First-principles data

| Formula | Symmetry | Theory | Real part of the dielectric function at 633 nm | Imaginary relative permittivity (2nk) at 633 nm |
|---|---|---|---|---|
| Ba4Au9Al13 | P-6m2, hexagonal | r²SCAN | -8.1 | 14 |
| Y6As2Te3S | C2/m, monoclinic | r²SCAN+rVV10 | 2.1 | 6.4 |
| Y3AgGa3Ge2 | P-62m, hexagonal | r²SCAN | 6.0 | 23 |
| La2SI2 | R-3m, rhombohedral | r²SCAN+rVV10 | 4.1 | 6.0 |